According to DFT (r2SCAN), V6W5Cr (space group Immm) has a N(E_F) with SOC of 0.76 per eV per atom and a binding energy per atom relative to free atoms (SOC included) of 5.81 eV atom⁻¹.
According to DFT (r2SCAN), orthorhombic ZrV14W (space group No. 65) has a N(E_F) with SOC of 1.15 per eV per atom and a binding energy per atom relative to free atoms (SOC included) of 4.83 eV atom⁻¹.